At the r²SCAN+rVV10 level, C2H8BrN (C2/c) shows a mean Bader basin volume (C) of 9.5 Å³, a mean Bader basin volume (H) of 5.6 Å³, a mean Bader basin volume (N) of 11.4 Å³ and a mean Bader basin volume (Br) of 44.8 Å³.
According to r²SCAN, B2 strontium sulfide has a mean Bader basin volume (Sr) of 18.4 Å³ and a mean Bader basin volume (S) of 30.2 Å³.
According to r²SCAN, Ru2O5 (C2/m) has a mean Bader basin volume (Ru) of 10.2 Å³ and a mean Bader basin volume (O) of 13.3 Å³.
According to r²SCAN+U+rVV10, RbCuAuBr6 (P1) has a mean Bader basin volume (Rb) of 29.5 Å³, a mean Bader basin volume (Cu) of 15.1 Å³, a mean Bader basin volume (Au) of 22.4 Å³ and a mean Bader basin volume (Br) of 35.4 Å³.
At the r²SCAN level, BaGaO(BO3) (Pccn) shows a mean Bader basin volume (Ba) of 24.7 Å³, a mean Bader basin volume (Ga) of 9.0 Å³, a mean Bader basin volume (B) of 1.8 Å³ and a mean Bader basin volume (O) of 17.6 Å³.
According to r²SCAN, CaZr4Rh5 (P4/mmm) has a mean Bader basin volume (Ca) of 13.9 Å³, a mean Bader basin volume (Zr) of 13.3 Å³ and a mean Bader basin volume (Rh) of 23.3 Å³.
At the r²SCAN level, HoRh6Ge4 (P-6m2) shows a mean Bader basin volume (Ho) of 15.6 Å³, a mean Bader basin volume (Rh) of 16.6 Å³ and a mean Bader basin volume (Ge) of 13.2 Å³.
At the r²SCAN level, TlInRe2O8 (P-3m1) shows a mean Bader basin volume (Tl) of 28.8 Å³, a mean Bader basin volume (In) of 30.1 Å³, a mean Bader basin volume (Re) of 12.2 Å³ and a mean Bader basin volume (O) of 19.0 Å³.